r²SCAN gives a (110)-oriented surface of MnHf4 in I4/m (10.9 Å film) a mean distance to the nearest neighbour of 2.675 Å, a distance between the film's outermost nuclei of 9.051 Å and a shortest distance between two atoms of 2.541 Å.
r²SCAN gives a (010)-oriented surface of Al2Ru in Fddd (10.0 Å film) a mean distance to the nearest neighbour of 2.554 Å, a distance between the film's outermost nuclei of 9.082 Å and a shortest distance between two atoms of 2.544 Å.
HSE predicts that the (11-20) surface of NaBC in P63/mmc (8.4 Å film) has a mean distance to the nearest neighbour of 1.856 Å, a distance between the film's outermost nuclei of 8.410 Å and a shortest distance between two atoms of 1.408 Å.
HSE gives a (11-20)-oriented surface of WPtSrO6 in P312 (7.9 Å film) a mean distance to the nearest neighbour of 1.893 Å, a distance between the film's outermost nuclei of 7.626 Å and a shortest distance between two atoms of 1.737 Å.